Simulation summary

With r²SCAN, we obtain for Sc6IrAl5 [Cmmm] a per-atom electron population of the occupied Sc(3d) states of 2.0, a Sc 3d-band center vs. EF (occupied states) of -2.24 eV, a per-atom electron population of the occupied Ir(5d) states of 8.0, an Ir 5d-band center vs. EF (occupied states) of -3.21 eV, a per-atom electron population of the occupied Al(3p) states of 2.4 and an Al 3p-band center vs. EF (occupied states) of -2.87 eV.

Calculations on PrTmS₃ [P2₁/m] with r²SCAN yield a single-crystal elastic constant C44 of 49.5 GPa, a single-crystal elastic constant C55 of 32.9 GPa, a single-crystal elastic constant C66 of 39.2 GPa, a single-crystal elastic constant C15 of -5.5 GPa, a single-crystal elastic constant C25 of -4.4 GPa and a single-crystal elastic constant C35 of -0.7 GPa.

Calculations on LiNbO₂ (lithium niobite) [R3m] with HSE06 yield a computed Eg^dir of 2.45 eV and a computed band gap with SOC of 2.39 eV.

Calculations on Hf₆MnRu₅ [Immm] with r²SCAN yield an E_f of -0.72 eV atom⁻¹.

With r²SCAN, we obtain for Ba2In3Ge2 [C2/m] an absorption cross section per unit volume of a small sphere in water from 400 to 700 nm of 17 μm²/μm³ and an absorption cross section per unit volume of a small sphere in water from 700 to 1350 nm of 4.4 μm²/μm³.

Calculations on BaRhZn₂In [P4/mmm] with r²SCAN yield a dNN(Rh–Zn) of 2.47 Å, a dNN(Rh–In) of 2.53 Å and a dNN(Ba–In) of 3.49 Å.

With r²SCAN+rVV10, we obtain for La3YS6 [R-3] a Bader partial charge averaged over La sites of 1.96 e, a Bader partial charge averaged over Y sites of 2.04 e and a Bader partial charge averaged over S sites of -1.32 e.

Calculations on Ba₂MgS₂Cl₂ [I4/mmm] with r²SCAN + spin-orbit coupling yield a valence-band spin splitting of 0.00 meV, a k-linear spin-splitting coefficient of the valence band of 0.00 eV Å, a spin splitting of the conduction band of 0.00 meV and a linear spin-splitting coefficient of the conduction band of 0.00 eV Å.

With r²SCAN, we obtain for Hf₂ZnGa [Amm2] a single-crystal elastic constant C11 of 221 GPa, a single-crystal elastic constant C12 of 105 GPa, a single-crystal elastic constant C13 of 69.9 GPa, a single-crystal elastic constant C22 of 168 GPa, a single-crystal elastic constant C23 of 107 GPa and a single-crystal elastic constant C33 of 209 GPa.

With r²SCAN, we obtain for SrAgScSe3 [P21/m] an E_f of -1.64 eV atom⁻¹.

With r²SCAN+rVV10, we obtain for Ba₃LaS₄ [Cmmm] an unscreened free-electron (Drude) plasma energy of 3.07 eV, a smallest principal Drude plasma energy ħω_p of 2.91 eV, an energy of the lowest-lying plasmon of 1.34 eV, an interband absorption edge of 0.58 eV, a width of the transparency window above the plasmon of 2.03 eV and a solar absorptance of an opaque sample of 72 %.

Calculations on Li₄SnRuO₆ [C2] with r²SCAN yield an n-type DOS effective mass of 8.3 m0, an effective DOS Nc (T = 300 K) of 6e+20 cm^-3, an energy of the next same-spin conduction band above the lowest conduction band of 0.13 eV, an energy offset to the CBM of the other spin channel of 1.98 eV, a hole mass of 6.4 m0 and a hole density-of-states effective mass of 6.8 m0.